DFT results

formula; symmetry; system; method; remark; highest zone-center phonon [cm-1]
WMo2Se2Te4; P-6m2; (0001)-plane biaxial strain: -4.5%; rVV10; without LO-TO splitting; 288
Cs3KRb2Au3Br3; Cm; -; PET-MAD-S 1.6 (machine-learned potential); without LO-TO splitting; 102
Fr2BaSrF6; Fm-3m; (111)-plane biaxial strain: +1%; HISS; without LO-TO splitting; 422
Zn2SnSiO6; R3; +1.2% biaxial strain in the (11-20) plane; r²SCAN; without LO-TO splitting; 757
ZrWS2Te2; P3m1; -; r²SCAN+rVV10; without LO-TO splitting; 369
Cs2SrCdBi2; P-4m2; -; PBEsol; without LO-TO splitting; 140
NbWMoO9; P3m1; -; PET-OMat-S (machine-learned potential); without LO-TO splitting; 939
Sn4SiGe3; Cm; +0.5% uniaxial strain parallel to [001]; SevenNet-0+D3(BJ) (machine-learned potential); without LO-TO splitting; 320
GaAl3P3Sb; Cm; [010] axis strained by -3%, remaining dimensions unchanged; PET-OMat-S (machine-learned potential); without LO-TO splitting; 423
LiZrSe2; P-3m1; -0.75% uniaxial strain parallel to [0001]; HSE06; without LO-TO splitting; 332
SrAg2GeS2Se2; C2; -; r²SCAN; without LO-TO splitting; 380
ScNbO4 (scandium niobate); Pnc2; -; PBEsol; without LO-TO splitting; 829
InAlSb2; R3m; -; SevenNet-l3i5 (machine-learned potential); without LO-TO splitting; 262
MgCu2GeSe3Te; Cm; on the lattice of MgCu2SiSe3Te; r²SCAN; without LO-TO splitting; 295
VMoP2; Imm2; -; PET-MAD-S 1.6 (machine-learned potential); without LO-TO splitting; 411
YScO3; R3c; -; r²SCAN; without LO-TO splitting; 646
K3NbS4; I-43m; -; PET-OMAD-S (machine-learned potential); without LO-TO splitting; 411
GePb5C2; P3m1; -; LDA; without LO-TO splitting; 672
Ca2Ag; I4/mcm; -; PET-OMat-S (machine-learned potential); without LO-TO splitting; 167
HfWSi; Pnma; -; r²SCAN; without LO-TO splitting; 417
Ag2ZnI4 (silver tetraiodozincate); I-4; -; HSE06; without LO-TO splitting; 172
WRe2O8; P-3m1; -; rVV10; without LO-TO splitting; 894
cubic antiperovskite Ca3SnO; -; -; r²SCAN; without LO-TO splitting; 298
Li2MgHgF6; R3; -; r²SCAN; without LO-TO splitting; 449